1. α-cristobalite SiO2(101) with 2.4 OSiMe3 and 2.4 OH per nm², Zr atom (in a molecule with no bond to the surface; bonded to 3 N and 5 C) of intact adsorbed ZrCp(NMe2)3, coverage 0.61 per nm²: r2SCAN+rVV10 (remark: one of several forms of this termination) minimum Zr–N bond length 2.07 Å, maximum Zr–N bond length 2.09 Å, minimum Zr–C bond length 2.51 Å, maximum Zr–C bond length 2.61 Å, vertical distance above the highest heavy atom of the adsorbate-free surface 2.1 Å
2. hydroxylated anatase TiO2(001) surface (4.7 terminal OH/nm²), Zr atom (in C11H24N3Zr; bonded to 3 N and 5 C, and to O of the surface) of reacted ZrCp(NMe2)3 (turned into C11H24N3Zr (with H from the slab, on O)), surface coverage 0.78 nm⁻²: r2SCAN+rVV10 (remark: the real surface's full reconstruction is left out; other products may be lower) minimum Zr–N bond length 2.02 Å, maximum Zr–N bond length 2.50 Å, minimum Zr–C bond length 2.52 Å, maximum Zr–C bond length 2.54 Å, length of the Zr-O bond to the substrate 2.33 Å, vertical distance above the highest heavy atom of the adsorbate-free surface 2.5 Å